Simulation summary

compound; space group; system; functional; remark; result
orthorhombic ordered Ge0.5Si0.5O2(010) surface; Cmmm, orthorhombic; 6.1 Å film; GGA-PBE; -; electron affinity 5.33 eV
orthorhombic Ta4Nb4CP7; Imm2, orthorhombic; -; GGA-PBE; doubtful; density of states within about 0.4 eV of the Fermi level 0.358 states/eV per atom
orthorhombic TaVO4; Cmmm, orthorhombic; -; GGA-PBEsol; -; net magnetic moment 0.33 μB per atom
MgZn7O8; Amm2; Ga substituting for Zn (site 3 of 4), 1 in 14; MACE-MPA-0+D3(BJ) (machine-learned potential); -; substitution energy -0.56 eV